First-principles data

Crystal & System & Functional & Remark & Result \\
\hline
bare amorphous HfO2 & reaction Hf(NMe2)4 → Hf(NMe2)3* + NMe2* (Hf(NMe2)4 = tetrakis(dimethylamido)hafnium), 1.19 nm² cell & rev-vdW-DF2//r2SCAN+rVV10 & not checked against measurements; one patch of a glass that a learned potential made; other bonds change too & E(adsorbed products) − E(separated reactants), with the surface annealed -3.88 eV \\
decomposition of adsorbed CH3NC(CH3)NCH2 to adsorbed CH3CNCH3 and adsorbed CH2N on Al-terminated θ-CuAl2(001) & - & rev-vdW-DF2 & not checked against measurements & reaction energy for separately adsorbed reactants and products 0.01 eV \\
Ge(100)-2×1:H, with a single H on every dimer atom & reaction Ge-H* + GeCl4 → Ge-Cl* + GeHCl3, in-plane cell area 1.28 nm² & HSE06-D3(BJ)//r2SCAN+rVV10 & not checked against measurements & energy of the adsorbed products relative to the separated reactants -0.78 eV; ΔE_rxn (separated reactants → separated products) -0.31 eV; gaseous product desorption energy 0.47 eV \\
SrTiO3 glass & reaction Sr-O + H2O → Sr-OH + H-O of one molecule with one Sr-O bond, one representative site: d(Sr–O) = 2.59 Å, attacked Sr neighbors 7 O, leaving O neighbors 1 Ti + 3 Sr, ∠Sr–O–X = 106°, 110°, 118° from this bond & r2SCAN+rVV10 & this method missed its lab check on reaction energies; a learned potential made the glass; other bonds change too; the search is unsure in glasses with a metal; the attacked bond doesn't fully break & E(product) − E(empty glass) − E(free molecule) -0.02 eV \\
AlH(CH3)2Cl* → Al(CH3)2Cl* + H* on Al/Co-terminated CoAl(110) & - & optB88-vdW//rev-vdW-DF2 & this method puts whole depositions too far uphill & reaction energy for separately adsorbed reactants and products -0.34 eV \\
the reaction cyclo[CCHCHCHCH]* → cyclo[CCCHCHCH]* + H* on Si-terminated ZrSi2(021) (axes c < a < b) & - & r2SCAN+rVV10//rev-vdW-DF2 & not checked against measurements & reaction energy for separately adsorbed reactants and products -0.38 eV \\
surface reaction SiCl3OC(CH3)(CHC(CH3)(O))(ads) → acac(ads) + SiCl3(ads) on MnP-type RhSi(011) with Si termination (lattice parameters b < a < c) & acac: acetylacetonate & RPBE//rev-vdW-DF2 & not checked against measurements; a lower, chelated state may have been missed & reaction energy for separately adsorbed reactants and products 0.09 eV \\
Cu2O(100) with 5.6×10¹⁴ cm⁻² bridging OH (copper native oxide model) & reaction O-H* + Ru(EtCp)(dmpd) → O-Ru(EtCp)* + Hdmpd (Ru(EtCp)(dmpd) = (2,4-dimethylpentadienyl)(ethylcyclopentadienyl)ruthenium), in-plane cell area 1.43 nm² & HSE06-D3(BJ)//r2SCAN+rVV10 & not checked against measurements & energy of the adsorbed products relative to the separated reactants -0.22 eV; ΔE_rxn (separated reactants → separated products) 0.62 eV; gaseous product desorption energy 0.83 eV \\
clean (110) surface of molybdenum & reaction HfCp(OMe)3 → Hf(OMe)3* + C5H5* (HfCp(OMe)3 = (cyclopentadienyl)trimethoxohafnium), in-plane cell area 1.12 nm² & RPBE//r2SCAN+rVV10 & not checked against measurements & energy of the adsorbed products relative to the separated reactants -0.76 eV \\
reaction Ru(chd)(CO)2* → Ru(CO)2* + chd* on Al-terminated RuAl(100) & chd: 1,3-cyclohexadiene & rev-vdW-DF2 & this method puts whole depositions too far uphill & reaction energy for separately adsorbed reactants and products -0.31 eV \\
clean (0001) surface of ruthenium & reaction HfI4 → HfI4* (between the inhibitors) at a full inhibitor layer of ethanol (bound by EtOH → C2H5O* + ½ H2; 5.7 per nm²), less one molecule per cell,, in-plane cell area 1.57 nm² & r2SCAN+rVV10 & not checked against measurements; the inhibitors move aside, over an unknown barrier & energy of the adsorbed products relative to the separated reactants -3.64 eV \\
Al2O3 glass & reaction Al-O + CH3OH → Al-OCH3 + H-O of one molecule with one Al-O bond, reaction at one typical 1.91 Å bond, where the attacked Al has 5 O ligands and the departing O binds 4 Al at 91°, 92° and 156° to that bond & rev-vdW-DF2 on r2SCAN+rVV10 geometries & the same calculation in r2SCAN+rVV10 missed its lab check on reaction energies; a learned potential made the glass; other bonds change too; the search is unsure in glasses with a metal; the attacked bond doesn't fully break; includes a lasting rearrangement of the glass & E(product) − E(empty glass) − E(free molecule) 3.66 eV \\
methylated amorphous SiO2 (a model of SiOCH), with 2.8 Si-CH3 and 1.4 OH per nm², carrying the product of O-H* + Ru(cymene)(chd) → O-Ru(cymene)(chd·H)* & reaction Ru(cymene)(chd·H)* + H2 → RuH(cymene)(chd·H)* + H* (with that H on an atom that held the fragment), in-plane cell area 1.45 nm² & HSE06-D3(BJ)//r2SCAN+rVV10 & not checked against measurements; a product has no bond to the surface, and might desorb; one patch of a glass that a learned potential made; other bonds change too; the slab may have a lower form & energy of the adsorbed products relative to the separated reactants -0.77 eV \\
NH3* + Cl* → NH2* + HCl* over Rh(111) at an Cl precoverage of 6.0 per nm² & slab cell with a surface area of 1.01 nm² & r2SCAN+rVV10//rev-vdW-DF2 & not checked against measurements; the slab's lower magnetic state isn't used & reaction energy for separately adsorbed reactants and products 1.48 eV \\
CH3CH* → CH3C* + H* on Ir(111) & - & RPBE//rev-vdW-DF2 & not checked against measurements & reaction energy for separately adsorbed reactants and products -0.96 eV \\
reaction Ti(N(CH3)2)2(NH2)(Cp)* + H* → Ti(N(CH3)2)(NH2)(Cp)* + HN(CH3)2* on N/Ti-terminated TiN(100) & - & r2SCAN+rVV10//rev-vdW-DF2 & this method puts whole depositions too far uphill & reaction energy for separately adsorbed reactants and products -1.01 eV \\
a-Ta2O5 with an OH site density of 4.7 sites/nm² & reaction Ru(tmm)(CO)3 → Ru(tmm)(CO)2* + CO (Ru(tmm)(CO)3 = tricarbonyl(trimethylenemethane)ruthenium) at a full inhibitor layer of acetic acid (bound by AcOH + OH* → C2H3O2* + H2O; 3.9 per nm²), in-plane cell area 1.27 nm² & ωB97M-V//r2SCAN+rVV10 & not checked against measurements; one patch of a glass that a learned potential made; the reference layer relaxed to a lower form; the separated products may be too high; the slab has a lower form & ΔE_rxn (separated reactants → separated products) 0.22 eV \\
reaction Ta((CH3)3CNH)(NH3)* → Ta((CH3)3CN)(NH3)* + H* on N-terminated ε-TaN(10-11) & - & rev-vdW-DF2 & this method puts whole depositions too far uphill & reaction energy for separately adsorbed reactants and products -0.87 eV \\
AlN(10-10) with Al-NH2 and N-H surface groups, one on each top Al and N atom & reaction N-H* + AlMe2(OiPr) → N-AlMe(OiPr)* + CH4 (first ligand exchange), in-plane supercell area 0.93 nm² & RPBE//r2SCAN+rVV10 & not checked against measurements; other bonds change too & ΔE_rxn from the separated reactants to the separated products -1.36 eV; pre-desorption reaction energy, from separated reactants to adsorbed products -1.23 eV; ΔE_des of the gaseous product -0.13 eV \\
CH3C(N)NC(CH2)CHO* → CH3C(N)NC(CH2)CO* + H* on Cu(111) & - & optB88-vdW//rev-vdW-DF2 & not checked against measurements & reaction energy for separately adsorbed reactants and products 0.56 eV \\
β-Si3N4(0001) with 6.0 OH and 6.0 NH per nm² & reaction O-H* + RuCpEt(CO)2 → O-RuEt(CO)2* + CpH (RuCpEt(CO)2 = dicarbonyl(cyclopentadienyl)(ethyl)ruthenium), 1.50 nm² cell & optB88-vdW//r2SCAN+rVV10 & not checked against measurements; the slab has a lower form & energy of the adsorbed products relative to the separated reactants 0.05 eV; ΔE_rxn (separated reactants → separated products) 1.04 eV; gaseous product desorption energy 0.98 eV \\
the reaction SiH2F2* → SiHF2* + H* on Ni/Si-terminated NiSi(111) & - & r2SCAN+rVV10//rev-vdW-DF2 & not checked against measurements & reaction energy for separately adsorbed reactants and products -1.35 eV \\
scission of SiCl2F* into SiClF* and Cl* on the (011) face of IrSi terminated by Si (axes b < a < c) & - & optB88-vdW//rev-vdW-DF2 & not checked against measurements & reaction energy for separately adsorbed reactants and products -0.58 eV \\
bond scission of adsorbed Al(C2H5)Cl2 that gives AlCl2* and C2H5* on the Al-terminated (110) surface of Al3Ti & - & rev-vdW-DF2 & this method puts whole depositions too far uphill & reaction energy for separately adsorbed reactants and products 0.33 eV \\